At the PBEsol level, copper replacing cadmium in NaCdSb [P4/nmm] (1 of 8 replaced) shows a substitution energy of 0.45 eV.
According to WC, selenium replacing antimony in NaBeSb [P6_3/mmc] (1 of 8 replaced) (remark: doubtful: it includes the strain energy of another functional's geometry) has a substitution energy of -0.32 eV.
According to r2SCAN, O substituting for N (next to 6 Nb) in HfTa2Nb3N6 [P-6m2] (1 in 24) has a substitution energy of -0.88 eV.
According to OFR2, antimony replacing copper in Pt2CuAl [P4/mmm] (1 of 8 replaced) (remark: doubtful: it includes the strain energy of another functional's geometry) has a substitution energy of 1.62 eV.
According to r2SCAN, niobium replacing molybdenum in Chevrel-phase Mo3S4 (1 of 12 replaced) has a substitution energy of -0.76 eV.
At the r2SCAN level, gold replacing iridium (site 3 of 3) in Ca2Ir5B4 [Fmmm] (1 of 15 replaced) shows a substitution energy of 1.74 eV.
According to MACE-MPA-0 (machine-learned potential), beryllium replacing aluminum (site 2 of 2) in D022 niobium trialuminide (1 of 27 replaced) has a substitution energy of 0.79 eV.
At the PBEsol level, tantalum replacing hafnium in HfZr4N4 [I4/m] (1 of 4 replaced) shows a substitution energy of 0.76 eV.
According to SOGGA, rhenium replacing molybdenum in TaVMoRu [P4mm] (1 of 8 replaced) (remark: doubtful: it includes the strain energy of another functional's geometry) has a substitution energy of -0.39 eV.
According to HSE06, Mg substituting for Zn in NbIrZn [P-62m] (1 in 9) has a substitution energy of 0.49 eV.
According to PBEsol, S substituting for C in Fe2CoGaC [P2/m] (1 in 6) has a substitution energy of 1.15 eV.
According to MS2, zinc replacing aluminum (next to 3 As and 1 P) in Al2BPAs2 [P3m1] (1 of 8 replaced) (remark: doubtful: it includes the strain energy of another functional's geometry) has a substitution energy of 1.24 eV.